| Crystal | Symmetry | System | observed | Theory | Remark | Magnetic moment per atom [Bohr magnetons per atom] |
|---|---|---|---|---|---|---|
| Mo2AuSe4 | Fd-3m, #227 | in the unit cell of Cr2AuSe4 | - | N12 | - | 0.21 |
| Sc2Fe2Al | Immm | - | - | HSE06 | - | 0.74 |
| SrMnO3 | R-3c, #167 | FM | - | PBEsol | - | 0.60 |
| Mn2CrB6 | P6/mmm, #191 | - | - | r2SCAN+SOC | - | 0.70 |
| Hf4WMn5 | P4/mmm, #123 | - | - | WC | - | 0.18 |
| VW3O8 | Immm, #71 | - | - | r2SCAN | - | 0.07 |
| YFe3B4O12 | R32, #155 | at 16 GPa | - | r2SCAN | - | 0.75 |
| Fe2Pt | C2/m, #12 | - | - | BEEF-vdW | - | 1.98 |
| Eu2PBr | R-3m | -1% uniaxial strain along [11-20] | - | r2SCAN | - | 3.49 |
| C10H10FeN4O10 | P-1, #2 | - | - | LDA+U | - | 0.11 |
| NpFe2 | Fd-3m, #227 | - | saturation moment per atom = 0.867 μB (cubic Laves phase (MgCu2 type), magnetization) | r2SCAN+SOC | doubtful | 0.06 |
| TiZnAu | I4mm, #107 | - | - | PBEsol | - | 0.22 |
| Ti3Fe2Co | Cm, #8 | - | - | PBEsol | - | 0.42 |
| C2H8MnN2O4Te2 | P21/c, #14 | at 8 GPa | - | HSE06 | - | 0.26 |
| Fe5Ge2 | Ibam, #72 | (001) in-plane biaxial strain of +2% | - | EV93 | - | 1.50 |
| La2TbAg | I4/mmm | - | - | PBEsol | - | 1.52 |
| Na2NiPbO4 | P2/m, #10 | - | - | PBEsol | - | 0.25 |
| MgVO3 | Cmcm, #63 | (100) in-plane biaxial strain of +2.4% | - | LDA | - | 0.20 |
| Ti3NbRu3Co | Amm2 | - | - | r2SCAN | - | 0.21 |
| AuMnO2 | R-3m, #166 | - | - | r2SCAN | - | 1.00 |
| UHg2 | P6/mmm, #191 | (0001) in-plane biaxial strain of +3.6% | - | PBEsol | - | 1.12 |
| Ti3Cu7 | C2/m | on the lattice of Ti3Al7 | - | PBEsol | - | 0.30 |
| Co4AgRu5 | P4/mmm, #123 | [100] axis strained uniaxially by +2% | - | vdW-DF-C09 | doubtful | 0.38 |
| Mg6MnO8 | Fm-3m | +0.5% uniaxial strain along [001] | - | r2SCAN | - | 0.20 |
| Rb3MnCl5 | I4/mcm, #140 | in the unit cell of Cs3MnCl5 | - | PBEsol | - | 0.56 |
| Sr2NiO2Br2 | I4/mmm | spins ferromagnetic | - | LDA | - | 0.10 |
| TiCuAgF8 | P3m1, #156 | - | - | HSEsol | - | 0.07 |
| Sn2MnTe2F2 | P-4m2, #115 | - | - | PBEsol | - | 0.00 |
| Fe4Ni3 | I4/mmm, #139 | - | - | SCAN+rVV10 | - | 1.88 |
| Pt5Mn | P4/mmm, #123 | - | - | OFR2 | not the ground state | 0.62 |
| IrMn | P4/mmm, #123 | (001) in-plane biaxial strain of +1% | - | HISS | - | 0.20 |
| VSnPtS6 | Cm | - | - | HSE06+D3(BJ) | - | 0.11 |